ωB97M-V//r2SCAN+rVV10 gives the reaction O-[C3H9Si]* + Hf(OtBu)4 → O-Hf(OtBu)3* + [C3H9Si]OtBu (Hf(OtBu)4 = tetrakis(tert-butoxo)hafnium) at a full inhibitor layer of (dimethylamino)trimethylsilane (bound by SiMe3(NMe2) + H* → SiC3H9* + C2H7N; 2.8 per nm²), less one molecule per cell, on amorphous SiO2 with 4.1 OH per nm² (1.45 nm² cell) (remark: not checked against measurements; one patch of a glass that a learned potential made; the slab has a lower form) a transition-state energy (relative to the separated reactants) of 1.64 eV, an activation barrier (from the adsorbed state) of 2.78 eV, a reaction energy (from the separated reactants to the adsorbed products) of 0.99 eV and a reaction energy (from the separated reactants to the separated products) of -0.15 eV.